Computed values

1. triclinic EuGe₁₅SiTe₃₁ in P1: r2SCAN+rVV10 (remark: the magnetic order is undecided) net magnetization 0.15 Bohr magnetons per atom
2. trigonal ScV₂O₄ in P3₁21: r²SCAN net magnetization 0.00 Bohr magnetons per atom
3. Zr2Fe2GeSi in Pmc21: r²SCAN net magnetization 0.69 Bohr magnetons per atom
4. orthorhombic NdNi₄Si in Cmmm: r²SCAN (remark: 4f moments left out) net magnetization 0.00 Bohr magnetons per atom
5. hexagonal B₅O₃N₃ in P6̄2m: r²SCAN net magnetization 0.00 Bohr magnetons per atom
6. tetragonal Hf₁₁TiN₁₆ in P4̄: r2SCANh net magnetization 0.00 Bohr magnetons per atom
7. tetragonal Mg₃ZnO₄ in I4/mmm: HSE06 net magnetization 0.00 Bohr magnetons per atom
8. rhombohedral Sc₂SiTe in R3̄m: PBEsol net magnetization 0.00 Bohr magnetons per atom
9. monoclinic YZr₁₁N₁₆ in Pm: r²SCAN net magnetization 0.00 Bohr magnetons per atom
10. Sr2NiSi2 in C2/m: r²SCAN net magnetization 0.00 Bohr magnetons per atom
11. HgBeS2 in I-42d: r²SCAN net magnetization 0.00 Bohr magnetons per atom
12. CoSi4 in P3121: r²SCAN net magnetization 0.00 Bohr magnetons per atom
13. Zr3Bi2N2 in P-3m1: r²SCAN net magnetization 0.00 Bohr magnetons per atom
14. orthorhombic TlFeO₃ in Pnma: r2SCAN+U net magnetization 0.00 Bohr magnetons per atom
15. Cs2Mg5(BF4)12 in P-1: r²SCAN net magnetization 0.00 Bohr magnetons per atom
16. cubic LiPtAl₂ in Fm3̄m: r²SCAN net magnetization 0.00 Bohr magnetons per atom
17. spinel sodium wolframate: HSE06 net magnetization 0.00 Bohr magnetons per atom
18. CsPd2Ti4Te8 in R-3m: r2SCAN+rVV10 net magnetization 0.00 Bohr magnetons per atom
19. monoclinic boron trisulfide (B₂S₃) in Cc: r²SCAN net magnetization 0.00 Bohr magnetons per atom
20. cubic LaCu₃Al₂Ta₂O₁₂ in Pn3̄: r²SCAN (remark: the magnetic order is undecided) net magnetization 0.10 Bohr magnetons per atom
21. monoclinic Cd₄In₂Te₇ in C2: HSEsol net magnetization 0.00 Bohr magnetons per atom
22. orthorhombic La₂GeSi₃ in Imm2: HSE06 net magnetization 0.00 Bohr magnetons per atom
23. BaIrSn3 in I4mm: r²SCAN net magnetization 0.00 Bohr magnetons per atom
24. hexagonal ScHf in P6̄m2: r²SCAN net magnetization 0.00 Bohr magnetons per atom